First-principles data

Within r2SCAN meta-GGA, triclinic Ta2Au (P-1, triclinic) is found to have a unit-cell parameter a of 3.431 Å, a unit-cell parameter b of 5.532 Å, a c-axis length of 6.161 Å, a density ρ of 17.42 g cm⁻³, an average nearest-neighbor distance of 2.790 Å and an average distance between Au and its 14 nearest neighbours of 3.053 Å.

A gold substitutional on rhodium (Au_{Rh}) in cubic YRhPdIn (F-43m, cubic) (1 out of 8) was studied in r2SCAN meta-GGA, where its unit-cell parameter a equals 6.704 Å, its average bond length at the dopant site (8 nearest neighbors) equals 2.946 Å and its ΔV_atom/V_atom equals 1.107 %.

A germanium substitutional on cobalt (Ge_{Co}) in cubic VCo3 (Pm-3m, cubic) (1 out of 24) was studied in r2SCAN meta-GGA, where its unit-cell parameter a equals 3.489 Å, its average bond length at the dopant site (12 nearest neighbors) equals 2.513 Å and its ΔV_atom/V_atom equals 1.151 %.

Within r2SCAN meta-GGA, an indium substitutional on zinc (In_{Zn}) in monoclinic Mg3Cd3Zn2O8 (C2/m, monoclinic) (1 out of 4) is found to have a unit-cell parameter a of 20.62 Å, a unit-cell parameter b of 3.127 Å, a c-axis length of 5.564 Å, an average bond length at the dopant site (6 nearest neighbors) of 2.210 Å and a ΔV_atom/V_atom of 3.091 %.

Within r2SCAN meta-GGA, Al substituting for Ga in SrGaSiH (P3m1) (1 in 9) is found to have a unit-cell parameter a of 4.172 Å, a c-axis length of 4.987 Å and a ΔV_atom/V_atom of 0.213 %.

Within r2SCAN meta-GGA, a gallium substitutional on germanium (Ga_{Ge}) in wurtzite-stannite Cu2HgGeS4 (1 out of 4) is found to have a unit-cell parameter a of 7.680 Å, a unit-cell parameter b of 6.555 Å, a c-axis length of 6.326 Å, an average bond length at the dopant site (4 nearest neighbors) of 2.282 Å and a ΔV_atom/V_atom of 0.022 %.

An yttrium substitutional on barium (Y_{Ba}) in rhombohedral Ba6IrPt2 (R-3, rhombohedral) (1 out of 24) was studied in r2SCAN meta-GGA, where its unit-cell parameter a equals 7.812 Å, its c-axis length equals 22.30 Å, its average bond length at the dopant site (3 nearest neighbors) equals 2.760 Å and its ΔV_atom/V_atom equals -1.691 %.

Within r2SCAN meta-GGA, a strontium substitutional on potassium (Sr_{K}) in perovskite potassium trifluoronickelate (1 out of 6) is found to have a unit-cell parameter a of 4.022 Å, an average bond length at the dopant site (12 nearest neighbors) of 2.741 Å and a ΔV_atom/V_atom of 2.141 %.